Simulation summary

When the gas-phase ion-pair formation e⁻ + In(NMe2)2 → In(NMe2)⁺ + NMe2⁻ + e⁻ is calculated with B2GP-PLYP-D3(BJ)//ωB97X-D3(BJ) (remark: not checked against measurements), the thermochemical threshold energy at 0 K is 6.99 eV.

We ran r2SCAN-D4//ωB97X-D3(BJ) on the electron-attachment-induced cleavage of vapor-phase CF3CH2CH3 into neutral CH3CH2CF2 and the atomic fluorine anion (parent molecule: 1,1,1-trifluoropropane) (remark: not checked against measurements) and found that its thermochemical threshold energy at 0 K is 2.01 eV.

When the electron-attachment-induced cleavage of vapor-phase ScCl3(CO) into neutral ScCl2(CO) and the atomic chlorine anion is calculated with r2SCAN-D4//ωB97X-D3(BJ) (remark: not checked against measurements), the thermochemical threshold energy at 0 K is 1.07 eV.

When SiH3⁻ formation from Nb(SiH3)Cl4 by gas-phase DEA with loss of neutral NbCl4 is calculated with B2GP-PLYP-D3(BJ)//ωB97X-D3(BJ) (remark: not checked against measurements), the thermochemical threshold energy at 0 K is 0.31 eV.

We ran B2GP-PLYP-D3(BJ)//ωB97X-D3(BJ) on the gas-phase ion-pair formation e⁻ + Ta(iPr)Cl4 → Ta(iPr)Cl3⁺ (rearranged) + Cl⁻ + e⁻ (remark: not checked against measurements) and found that its thermochemical threshold energy at 0 K is 6.88 eV.

When the gas-phase dissociative electron attachment e⁻ + MoCl3 → MoCl2⁻ + Cl is calculated with ωB97M-V//ωB97X-D3(BJ) (remark: not checked against measurements), the thermochemical threshold energy at 0 K is 1.58 eV.

When the F-loss channel forming SbHF⁻ in DEA to gaseous SbHF2 is calculated with r2SCAN-D4//ωB97X-D3(BJ) (remark: not checked against measurements), the thermochemical threshold energy at 0 K is 3.33 eV.

When the electron-attachment-induced cleavage of vapor-phase IrH2F2 into neutral IrH2F and the atomic fluorine anion is calculated with B2GP-PLYP-D3(BJ)//ωB97X-D3(BJ) (remark: not checked against measurements), the thermochemical threshold energy at 0 K is 0.76 eV.